First-principles data

| crystal | case | method | remark | Ga IAO charge (ground state) [e] |
|---|---|---|---|---|
| pseudomorphic GaP on Si(001) | Ga atom (bonded to 4 P at 2.36 Å; 2.7 Å into the GaP from the interface) in a stack | HSE06 hybrid DFT | one small model of the interface | 0.12 |
| Si3N4/GaN (polar faces) | Ga atom (bonded to 1 H at 1.60 Å and 3 N at 1.95 to 1.96 Å; 2.3 Å from the defect's centre; 0.7 Å into the GaN from the interface at the Ga face (0001) of GaN) at an N vacancy (charge -1; 1.5 Å into the amorphous Si3N4 from the interface at the Ga face (0001) of GaN) in a stack | HSE06 hybrid DFT | one small model of the interface; a bond of the stack has broken | 0.73 |
| Al2O3 on GaN(0001) | Ga atom (bonded to 4 N at 1.94 to 1.95 Å; 6.1 Å into the GaN from the interface at the Ga face (0001) of GaN) in a stack | HSE06 hybrid DFT | one small model of the interface; the glass has partly ordered | 0.86 |
| commensurately strained Al0.25Ga0.75N on (0001) GaN | Ga atom (bonded to 4 N at 1.95 to 1.97 Å; 4.9 Å from the defect's centre; 1.0 Å into the Al0.25Ga0.75N from the interface at the N face (000-1) of GaN) at interstitial H (charge -1; 0.3 Å into the Al0.25Ga0.75N from the interface at the N face (000-1) of GaN) in a stack | HSE06 hybrid DFT | one small model of the interface; the alloy is an ordered stand-in | 0.85 |